First-principles data

With DFT-r2SCAN, we obtain for Ta$_2$PtSn$_3$ in P2/c a formation enthalpy of -0.20 eV/atom.

With r²SCAN+rVV10, we obtain for MnSc$_2$HfSe$_6$ in C2/m an atomic volume of 23.5 Å^3/atom.

Calculations on Sc$_3$Ge$_2$ in Pnma with DFT-r2SCAN (remark: the magnetic order is undecided) yield a maximum on-site magnetic moment of 0.23 μ_B, a magnetization of 0.10 T, a spin polarization ratio at the Fermi energy (absolute value) of 29 % and a lowest energy among non-FM spin configurations, referenced to FM of 0.0 meV per magnetic atom.

Calculations on the (100) surface of Ag2SnTe2S in Cmc21 with r²SCAN+rVV10 yield a surface formation energy of 0.22 J/m^2.

Calculations on CuBi in R-3m with optB86b-vdW yield an atomic volume of 22.6 Å^3/atom.

Calculations on CrTiMoO$_6$ in P4$_2$nm with r²SCAN+U yield a total magnetic moment per atom of 0.44 Bohr magnetons per atom.

With r²SCAN+U+rVV10, we obtain for CoTa$_2$O$_7$ in C2/c a total magnetic moment per atom of 0.00 Bohr magnetons per atom.

Calculations on InGe$_2$ in I4$_1$/amd with DFT-r2SCAN yield an atomic volume of 26.5 Å^3/atom.

With r²SCAN+rVV10, we obtain for ordered GaSb$_{0.5}$As$_{1.5}$ in P3m1 a formation enthalpy of -0.26 eV/atom.

Calculations on Ni$_2$O(SO$_4$) in I4$_1$/amd with r²SCAN+U yield a calculated density of 4.36 g/cm3 and an E$_{hull}$ (compound itself excluded from the hull) of 73 meV per atom.

With DFT-r2SCAN, we obtain for the (112) surface of Mn2Pd2B in P4/mmm a surface formation energy of 1.06 J/m^2.

Calculations on BiIn$_3$Te$_6$ in R3m with r²SCAN+rVV10 yield an atomic volume of 35.1 Å^3/atom.

With DFT-r2SCAN, we obtain for K2Ag in P6/mmm an atomic volume of 37.9 Å^3/atom.

Calculations on CoInIrS$_4$ in C2/m with r²SCAN+rVV10 yield a calculated density of 6.61 g/cm3, an E$_{hull}$ (compound itself excluded from the hull) of 156 meV per atom and a cohesive energy of 4.38 eV/atom.

Calculations on ordered Zr$_{0.5}$Ti$_{0.5}$MnGe in Pmc2$_1$ with DFT-r2SCAN yield a total magnetic moment per atom of 0.01 Bohr magnetons per atom.

With HSE06 fit to orders, Monte Carlo, we obtain for pyrochlore Y$_2$Mn$_2$O$_7$ (couplings: orders-hse06, transition: Curie, tesla: 5) a T$_C$ (HSE06, energy mapping) of 47 K. Experimentally, it has a Curie temperature of 15 K (pyrochlore, atypical ferromagnet, long-range order uncertain, DC susceptibility).

Calculations on ThCuAsSe in P2$_1$/c with DFT-HSE06 yield a calculated E$_g$ of 0.95 eV.

With r²SCAN+rVV10, we obtain for YAgTe$_2$ in R$\bar{3}$m (non-spin-polarized) a calculated direct gap E$_g$^dir of 1.99 eV.

Calculations on ScWP$_2$ in P$\bar{1}$ with r²SCAN+rVV10 yield a calculated density of 7.34 g/cm3, an E$_{hull}$ (compound itself excluded from the hull) of 208 meV per atom, a cohesive energy of 5.79 eV/atom and a total DOS at the Fermi energy of 0.03 per eV per atom.

With DFT-PBEsol, we obtain for Na$_2$Cd$_2$OTe$_2$ in I4/mmm an atomic volume of 23.1 Å^3/atom.

Calculations on Pd2NiIn in Fm-3m (double counting: fixed, kelvin: 600) with PBEsol+DMFT at 600 K with a fixed double counting, paramagnetic yield a DMFT-calculated electronic gap of the paramagnet of 0.0 eV, a DMFT mass enhancement of 2.00, a DMFT electronic specific heat coefficient per formula unit of 9.2 mJ/(mol K²), a largest long-lived local moment along one axis in paramagnetic DMFT of 0.40 μ_B and a largest equal-time local moment along one axis in DMFT of 1.03 μ_B.

Calculations on BaSnSb$_2$S$_6$ in P2$_1$/m with r²SCAN+rVV10 yield a calculated density of 4.79 g/cm3, an E$_{hull}$ (compound itself excluded from the hull) of 66 meV per atom and a cohesive energy of 3.78 eV/atom.

With r²SCAN+DMFT at 600 K with a fixed double counting, we obtain for L12 CoNi$_3$ (double counting: fixed, bands: r2scan, kelvin: 600) a magnetic-ion contribution to the states at the poorer edge of the DMFT gap (0 if there is no gap or a wide band sets it) of 0.00 %.

With r²SCAN+rVV10, we obtain for AuSnF$_3$ in P$\bar{1}$ a calculated density of 7.82 g/cm3, an E$_{hull}$ (compound itself excluded from the hull) of 59 meV per atom, a cohesive energy of 4.04 eV/atom and a total DOS at the Fermi energy of 0.06 per eV per atom.